## V4InGaC2 (No. 164), 2:2 superlattice
GGA-PBEsol results
DOS near E_F (about ±0.4 eV): 0.604 states/eV per atom

## Sr4RhAu (Pmmn), 2 + 2 superlattice
MS-B86bl results
remark: doubtful: it includes the strain energy of another functional's geometry
heat of formation: -0.26 eV per atom

## Cd2HfAlPd4 (P4/nmm), 2 + 2 superlattice
optB86b-vdW results
DOS near E_F (about ±0.4 eV): 0.471 states/eV per atom

## MnAlB (C2/m)
HSE12s results
calculated bandgap energy: 0.81 eV

## Ni3GaTe2, freestanding sheet
rMS-RPBEl results
remark: doubtful: it includes the strain energy of another functional's geometry
heat of formation: -0.35 eV per atom

## Al2SeSBrCl (No. 6), 1:1 superlattice
HSE06+D3 results
optical absorption threshold at 10 per micron: 5.424 eV
reflectivity at 589 nm: 11.21 %
real part of the complex refractive index at 589 nm: 2.007
extinction coefficient at 589 nm: 0.000
real part of the complex refractive index at 193 nm: 2.960
extinction coefficient at 193 nm: 0.799

## AgAuP2O4 (Pm), 1 + 1 superlattice
RPA@r2SCAN results
heat of formation: -1.12 eV per atom

## NbTiWCo (No. 99)
PET-OMat-S (machine-learned potential) results
Voigt–Reuss–Hill shear modulus: 56.94 GPa
aggregate Young's modulus Y (VRH): 154.8 GPa
elastic modulus C11: 271.4 GPa
elastic modulus C12: 159.6 GPa
elastic modulus C13: 122.9 GPa
elastic modulus C33: 298.2 GPa

## La2Au2AlInGa4 (No. 25), 1:1 superlattice
HISS results
DOS near E_F (about ±0.4 eV): 0.211 states/eV per atom

## MgIrRuCoC (Pmmm), 3 + 3 superlattice
MACE-MPA-0 (machine-learned potential) results
heat of formation: -0.06 eV per atom

## FeNi2 (No. 164)
DFT-LDA results
DOS near E_F (about ±0.4 eV): 1.187 states/eV per atom
spin polarisation of the electronic states near the Fermi level: -33.36 %
maximum local spin moment: 2.400 μ_B

## NaAgCu2Zr2S6 (C2/m), 2 + 2 superlattice
DFT-LDA results
remark: doubtful: it includes the strain energy of another functional's geometry
heat of formation: -1.17 eV per atom

## Al2Ga2Se3STe2 (Pm), 2 + 2 superlattice
r²SCAN results
remark: doubtful
harmonic mean of the directional hole effective masses: 0.617 m_0

## Rh2SnSiS2 (No. 2), 4:4 superlattice
r²SCAN results
heat of formation: -0.58 eV per atom

## Ba2SrMgSe2S2 (No. 10), 2:2 superlattice
BEEF-vdW results
remark: doubtful: it includes the strain energy of another functional's geometry
heat of formation: -1.89 eV per atom

## CaUSi4 (No. 51), 2:2 superlattice
r²SCAN results
remark: not the ground state; doubtful: it relaxed to a cell whose proportions differ from the given one's by over 8%
cell volume per atom: 19.7 Å3/atom

## V2SnSb (No. 51), 2:2 superlattice
SevenNet-l3i5 (machine-learned potential) results
bulk modulus B: 119 GPa

## V6PdPt (No. 115), 2:2 superlattice
HSE12 results
calculated bandgap energy: 0.00 eV

## Cd2TeSSe4 (No. 12), 2:2 superlattice
GGA-PBEsol results
remark: doubtful: the k-mesh, or the interpolation on it, may be too coarse
DOS near E_F (about ±0.4 eV): 0.172 states/eV per atom

## Zr4Co3Ga (No. 123)
DFT-LDA results
remark: doubtful: it includes the strain energy of another functional's geometry
heat of formation: -0.36 eV per atom

## ZrPdPtGe2 (No. 119)
PET-OMAD-S (machine-learned potential) results
heat of formation: -0.62 eV per atom

## Ba2La2Cu2Se3S3 (No. 2), 2:2 superlattice
r²SCAN results
cell volume per atom: 27.9 Å3/atom

## Ga4TeSeS2 (P3m1), 3 + 3 superlattice
r2SCAN+D3(BJ) results
harmonic mean of the directional hole effective masses: 0.278 m_0

## TaNb2In (No. 10), 1:1 superlattice
r2SCAN+SOC results
calculated bandgap energy: 0.00 eV